Calculated properties

DFT-HSE06 run on K3Cu3W2S7 in P2_1 finished: calculated bandgap energy = 0.65 eV
r2SCAN+rVV10 run on BaZn3O4 in P2_1/m finished: rigidity modulus = 23 GPa, Young modulus = 64 GPa
vdW-DF3-opt2 run on WSeS in Pc finished: total magnetic moment per atom = 0.00 μB/atom
r2SCAN+rVV10 run on Rb4Bi2Si2O7(CO3)2 in C2 finished: conduction-band density of states effective mass = 1.04 mₑ, valence-band DOS effective mass = 3.90 mₑ, smallest splitting between the lowest and next conduction bands near the conduction band minimum = 0.14 eV, effective electron mass mn* in the direction of lowest mass = 0.84 mₑ, heaviest principal electron mass = 1.42 mₑ, splitting between the spin-up and spin-down conduction band minima = 0.00 eV